Simulation summary

1. surface reaction CH3NC(CH3)NCH2_ads → CH3NC(CH3)NCH_ads + H_ads on single-crystal Ru(10-11): harmonic transition-state theory on rev-vdW-DF2 (remark: this method missed its lab check on barriers) log10 of the forward rate coefficient in s⁻¹ at 200 °C 11.1, log10 of the forward rate coefficient in s⁻¹ at 300 °C 11.4, log10 of the forward rate coefficient in s⁻¹ at 400 °C 11.7, 300 °C reverse rate constant per site at unit coverages, log10(k/s⁻¹) 6.1, log10 of the reaction probability per incident gas molecule at 300 °C 0.0
2. surface reaction BO(ads) → B(ads) + O(ads) on Si-terminated t-WSi2(112), t = tetragonal: harmonic transition-state theory on r2SCAN+rVV10//rev-vdW-DF2 (remark: the same calculation in rev-vdW-DF2 missed its lab check on barriers; the surface itself rearranges; a lower path, on which other bonds change too, may exist; the barrier may be too low, as DFT didn't follow the whole path) log10 of the forward rate coefficient in s⁻¹ at 200 °C -5.5, log10 of the forward rate coefficient in s⁻¹ at 300 °C -2.2, log10 of the forward rate coefficient in s⁻¹ at 400 °C 0.0
3. elementary step SiBr2N(CH3)2* → SiBrN(CH3)2* + Br* on Si-terminated MoSi2(10-11) (hexagonal phase): harmonic transition-state theory on r2SCAN+rVV10//rev-vdW-DF2 (remark: the same calculation in rev-vdW-DF2 missed its lab check on barriers) log10 of the forward rate coefficient in s⁻¹ at 200 °C 11.0, log10 of the forward rate coefficient in s⁻¹ at 300 °C 11.3, log10 of the forward rate coefficient in s⁻¹ at 400 °C 11.5
4. SiH2Cl(a) → SiH2(a) + Cl(a) step on the C49-TiSi2(021) slab terminated by Si (bulk cell with a < c < b): harmonic transition-state theory on r2SCAN+rVV10//rev-vdW-DF2 (remark: the same calculation in rev-vdW-DF2 missed its lab check on barriers) log10 of the forward rate coefficient in s⁻¹ at 200 °C 5.8, log10 of the forward rate coefficient in s⁻¹ at 300 °C 6.9, log10 of the forward rate coefficient in s⁻¹ at 400 °C 7.7, 300 °C reverse rate constant per site at unit coverages, log10(k/s⁻¹) 3.3
5. reaction cyclo[CH(SiH)CHCHCHCH]* → (Cp)* + SiH* on Sc/Si-terminated ScSi(010) (axes c < a < b): harmonic transition-state theory on optB88-vdW//rev-vdW-DF2 (remark: the same calculation in rev-vdW-DF2 missed its lab check on barriers; the program warned about an electronic state; the saddle has no imaginary mode on a rigid slab) log10 of the forward rate coefficient in s⁻¹ at 200 °C 9.7, log10 of the forward rate coefficient in s⁻¹ at 300 °C 10.2, log10 of the forward rate coefficient in s⁻¹ at 400 °C 10.5, 300 °C reverse rate constant per site at unit coverages, log10(k/s⁻¹) -2.1
6. Al(CH3)2Cl* fragmentation step giving Al(CH3)Cl* + CH3* on an Mo(111) slab: harmonic transition-state theory on optB88-vdW//rev-vdW-DF2 (remark: the same calculation in rev-vdW-DF2 missed its lab check on barriers) log10 of the forward rate coefficient in s⁻¹ at 200 °C 7.0, log10 of the forward rate coefficient in s⁻¹ at 300 °C 7.9, log10 of the forward rate coefficient in s⁻¹ at 400 °C 8.5, 300 °C reverse rate constant per site at unit coverages, log10(k/s⁻¹) 8.5, log10 of the reaction probability per incident gas molecule at 300 °C 0.0
7. elementary step Ru(OH)* + H* → Ru* + H2O* on RuAl(100) with Al termination: harmonic transition-state theory on r2SCAN+rVV10//rev-vdW-DF2 (remark: the same calculation in rev-vdW-DF2 missed its lab check on barriers; a lower path, on which other bonds change too, may exist) log10 of the forward rate constant in s⁻¹ at 200 °C, per site at unit coverages 0.6, log10 of the forward rate constant in s⁻¹ at 300 °C, per site at unit coverages 2.6, log10 of the forward rate constant in s⁻¹ at 400 °C, per site at unit coverages 4.0, 300 °C reverse rate constant per site at unit coverages, log10(k/s⁻¹) 7.0
8. the reaction CH3C(C)CH2* → CH3C(C)CH* + H* on Rh(111): harmonic transition-state theory on r2SCAN+rVV10//rev-vdW-DF2 (remark: the same calculation in rev-vdW-DF2 missed its lab check on barriers; the slab's lower magnetic state isn't used) log10 of the forward rate coefficient in s⁻¹ at 200 °C 9.4, log10 of the forward rate coefficient in s⁻¹ at 300 °C 10.1, log10 of the forward rate coefficient in s⁻¹ at 400 °C 10.6, 300 °C reverse rate constant per site at unit coverages, log10(k/s⁻¹) 7.8
9. reaction HCl* → Cl* + H* on Si-terminated CoSi2(111) precovered with 5.4 SiCl per nm², 1.12 nm² cell: harmonic transition-state theory on RPBE//rev-vdW-DF2 (remark: the reactant is unbound in this method, so this means little) log10 of the forward rate coefficient in s⁻¹ at 200 °C 9.2, log10 of the forward rate coefficient in s⁻¹ at 300 °C 9.7, log10 of the forward rate coefficient in s⁻¹ at 400 °C 10.1
10. elementary step *SiH3N(C(CH3)(NCH(CH3)2))(CH(CH3)2) → *iPr-amd + *SiH3 on NiSi(111) (Ni/Si-terminated), iPr-amd: N,N'-diisopropylacetamidinate: harmonic transition-state theory on rev-vdW-DF2 (remark: this method missed its lab check on barriers) log10 of the forward rate coefficient in s⁻¹ at 200 °C 5.2, log10 of the forward rate coefficient in s⁻¹ at 300 °C 6.5, log10 of the forward rate coefficient in s⁻¹ at 400 °C 7.4, 300 °C reverse rate constant per site at unit coverages, log10(k/s⁻¹) -6.8, log10 of the reaction probability per incident gas molecule at 300 °C -1.9
11. the reaction BO* → B* + O* on Ir(111): harmonic transition-state theory on RPBE//rev-vdW-DF2 log10 of the forward rate coefficient in s⁻¹ at 200 °C -14.7, log10 of the forward rate coefficient in s⁻¹ at 300 °C -10.2, log10 of the forward rate coefficient in s⁻¹ at 400 °C -7.0, 300 °C reverse rate constant per site at unit coverages, log10(k/s⁻¹) 3.4
12. the reaction Ti(N(CH3)2)2(NH3)(Cp)* → Ti(N(CH3)2)2(NH2)(Cp)* + H* on N/Ti-terminated TiN(100): harmonic transition-state theory on rev-vdW-DF2 (remark: this method missed its lab check on barriers; the barrier may be too low, as DFT didn't follow the whole path) log10 of the forward rate coefficient in s⁻¹ at 200 °C 3.4, log10 of the forward rate coefficient in s⁻¹ at 300 °C 4.9, log10 of the forward rate coefficient in s⁻¹ at 400 °C 5.9, 300 °C reverse rate constant per site at unit coverages, log10(k/s⁻¹) 1.2
13. SiH2I2* dissociation to SiHI2* + H* over Si-terminated TiSi(210) (lattice constants b < c < a): harmonic transition-state theory on RPBE//rev-vdW-DF2 (remark: it probably has a faster way to split) log10 of the forward rate coefficient in s⁻¹ at 200 °C 11.8, log10 of the forward rate coefficient in s⁻¹ at 300 °C 12.0, log10 of the forward rate coefficient in s⁻¹ at 400 °C 12.2, log10 of the reaction probability per incident gas molecule at 300 °C 0.0
14. the reaction CO* → C* + O* on Al-terminated θ-CuAl2(001): harmonic transition-state theory on rev-vdW-DF2 (remark: this method missed its lab check on barriers) log10 of the forward rate coefficient in s⁻¹ at 200 °C 9.3, log10 of the forward rate coefficient in s⁻¹ at 300 °C 9.9, log10 of the forward rate coefficient in s⁻¹ at 400 °C 10.4, 300 °C reverse rate constant per site at unit coverages, log10(k/s⁻¹) -8.5, log10 of the reaction probability per incident gas molecule at 300 °C -0.3
15. surface step BH2OC(CF3)(CHC(CF3)(O))* → BHOC(CF3)(CHC(CF3)(O))* + H* on the Cu(111) surface: harmonic transition-state theory on r2SCAN+rVV10//rev-vdW-DF2 (remark: the same calculation in rev-vdW-DF2 missed its lab check on barriers) log10 of the forward rate coefficient in s⁻¹ at 200 °C 11.3, log10 of the forward rate coefficient in s⁻¹ at 300 °C 11.7, log10 of the forward rate coefficient in s⁻¹ at 400 °C 12.0, 300 °C reverse rate constant per site at unit coverages, log10(k/s⁻¹) 10.7, log10 of the reaction probability per incident gas molecule at 300 °C 0.0
16. the reaction SiF2N(CH3)2* → SiFN(CH3)2* + F* on Si-terminated NiSi2(111): harmonic transition-state theory on RPBE//rev-vdW-DF2 log10 of the forward rate coefficient in s⁻¹ at 200 °C 4.6, log10 of the forward rate coefficient in s⁻¹ at 300 °C 6.1, log10 of the forward rate coefficient in s⁻¹ at 400 °C 7.1, 300 °C reverse rate constant per site at unit coverages, log10(k/s⁻¹) 5.0
17. dissociation of adsorbed Al(N(CH3)2)(acac) into adsorbed Al(N(CH3)2) and adsorbed acac on the Al/Co-terminated CoAl(110) surface, acac: acetylacetonate: harmonic transition-state theory on rev-vdW-DF2 (remark: this method missed its lab check on barriers; DFT didn't follow the whole path) log10 of the forward rate coefficient in s⁻¹ at 200 °C 2.9, log10 of the forward rate coefficient in s⁻¹ at 300 °C 4.6, log10 of the forward rate coefficient in s⁻¹ at 400 °C 5.8, 300 °C reverse rate constant per site at unit coverages, log10(k/s⁻¹) 9.9
18. the reaction Mo(PF3)5* → Mo(PF3)4* + PF3* on Si-terminated Mo3Si(110): harmonic transition-state theory on r2SCAN+rVV10//rev-vdW-DF2 (remark: the same calculation in rev-vdW-DF2 missed its lab check on barriers; a ligand is bound by another atom than usual) log10 of the forward rate coefficient in s⁻¹ at 200 °C 12.4, log10 of the forward rate coefficient in s⁻¹ at 300 °C 12.4, log10 of the forward rate coefficient in s⁻¹ at 400 °C 12.4
19. the reaction SiFI3* → SiI3* + F* on Ru/Si-terminated CsCl-type RuSi(110): harmonic transition-state theory on optB88-vdW//rev-vdW-DF2 (remark: the same calculation in rev-vdW-DF2 missed its lab check on barriers; only an estimate, as no saddle converged; further bonds break past the saddle) log10 of the forward rate coefficient in s⁻¹ at 200 °C 8.8, log10 of the forward rate coefficient in s⁻¹ at 300 °C 9.6, log10 of the forward rate coefficient in s⁻¹ at 400 °C 10.2, 300 °C reverse rate constant per site at unit coverages, log10(k/s⁻¹) 0.4, log10 of the reaction probability per incident gas molecule at 300 °C 0.0
20. the reaction CH3OH* → CH3* + OH* on Al/Sc-terminated Al3Sc(111): harmonic transition-state theory on r2SCAN+rVV10//rev-vdW-DF2 (remark: the same calculation in rev-vdW-DF2 missed its lab check on barriers) log10 of the forward rate coefficient in s⁻¹ at 200 °C 2.1, log10 of the forward rate coefficient in s⁻¹ at 300 °C 4.1, log10 of the forward rate coefficient in s⁻¹ at 400 °C 5.4, 300 °C reverse rate constant per site at unit coverages, log10(k/s⁻¹) -10.1, log10 of the reaction probability per incident gas molecule at 300 °C -3.5
21. surface step SiHOC(CH3)(CHC(CH3)(O))* → SiOC(CH3)(CHC(CH3)(O))* + H* on the Ni(111) surface: harmonic transition-state theory on optB88-vdW//rev-vdW-DF2 (remark: the same calculation in rev-vdW-DF2 missed its lab check on barriers) log10 of the forward rate coefficient in s⁻¹ at 200 °C 8.5, log10 of the forward rate coefficient in s⁻¹ at 300 °C 9.4, log10 of the forward rate coefficient in s⁻¹ at 400 °C 10.0, 300 °C reverse rate constant per site at unit coverages, log10(k/s⁻¹) 8.6
22. reaction Al(CH3)* → Al* + CH3* on Al-terminated Al3Ta(110): harmonic transition-state theory on r2SCAN+rVV10//rev-vdW-DF2 (remark: the same calculation in rev-vdW-DF2 missed its lab check on barriers) log10 of the forward rate coefficient in s⁻¹ at 200 °C 5.0, log10 of the forward rate coefficient in s⁻¹ at 300 °C 6.2, log10 of the forward rate coefficient in s⁻¹ at 400 °C 7.0, 300 °C reverse rate constant per site at unit coverages, log10(k/s⁻¹) 6.9
23. reaction Al(C2H5)3* → Al(C2H5)2* + C2H5* on Al/Ni-terminated NiAl(110) precovered with 5.3 C2H5 per nm², 0.94 nm² cell: harmonic transition-state theory on optB88-vdW//rev-vdW-DF2 (remark: the same calculation in rev-vdW-DF2 missed its lab check on clean surfaces' barriers; the layer rearranges into a lower form than its reference; an adsorbed state may be short-lived; counts from the reactant's rearranged layer; the top may be too high, as its layer is in a higher form than the reactant's; may be too fast, as any rise to the separated fragments isn't counted) log10 of the forward rate coefficient in s⁻¹ at 200 °C -12.1, log10 of the forward rate coefficient in s⁻¹ at 300 °C -8.3, log10 of the forward rate coefficient in s⁻¹ at 400 °C -5.7
24. the reaction (CH3)3CNH* → (CH3)3CN* + H* on W(110): harmonic transition-state theory on optB88-vdW//rev-vdW-DF2 (remark: the same calculation in rev-vdW-DF2 missed its lab check on barriers) log10 of the forward rate coefficient in s⁻¹ at 200 °C 11.0, log10 of the forward rate coefficient in s⁻¹ at 300 °C 11.4, log10 of the forward rate coefficient in s⁻¹ at 400 °C 11.7, 300 °C reverse rate constant per site at unit coverages, log10(k/s⁻¹) -0.4
25. dissociation of adsorbed CH3NH into adsorbed CH2NH and an adsorbed H atom on Ni-terminated δ-Ni2Si(100) (axes b < a < c): harmonic transition-state theory on RPBE//rev-vdW-DF2 log10 of the forward rate coefficient in s⁻¹ at 200 °C 3.0, log10 of the forward rate coefficient in s⁻¹ at 300 °C 4.7, log10 of the forward rate coefficient in s⁻¹ at 400 °C 5.9, 300 °C reverse rate constant per site at unit coverages, log10(k/s⁻¹) 9.1